First-principles data

When the (110) surface plane of BaInP (barium indium phosphide) [#129] (9.6 Å thin film) is calculated with GAM (remark: doubtful: it includes the strain energy of another functional's geometry), the surface energy is 0.26 J/m².
When a neutral zinc vacancy (14-fold site) in Mg-Cu-Zn compound MgCu3Zn9 [#2] (26 atoms per supercell) is calculated with GGA-PBEsol, the density of states within about 0.4 eV of the Fermi level is 0.231 states/eV per atom.